{"compound": "Al2 Ga1 Li3 O6", "space_group": "C2/m", "method": "GGA-PBEsol", "electron effective mass m* [m_0]": 0.52}
{"compound": "SnGe3Si4C8", "space_group": "R3m", "method": "GGA-PBEsol", "electron effective mass m* [m_0]": 0.33}
{"compound": "Al1 F9 Fe1 Ga1", "space_group": "P3m1", "method": "GGA-PBE", "remark": "doubtful", "electron effective mass m* [m_0]": 6.44}
{"compound": "O4 Ta1 Y1", "space_group": "P2_1", "method": "r2SCAN+rVV10", "electron effective mass m* [m_0]": 1.36}
{"compound": "Ca1 Cl1 F1", "space_group": "P3m1", "method": "GLLB-SC", "electron effective mass m* [m_0]": 1.25}
{"compound": "Al2 Ga1 In1 N5 Sc1", "space_group": "Cm", "method": "AM05", "electron effective mass m* [m_0]": 0.31}
{"compound": "Ge1 In2 O7 Si1", "space_group": "Cm", "method": "LAK", "electron effective mass m* [m_0]": 0.32}
{"compound": "As1 Br3 Ca1 Sr2", "space_group": "P4/mmm", "method": "GGA-PBEsol", "electron effective mass m* [m_0]": 0.38}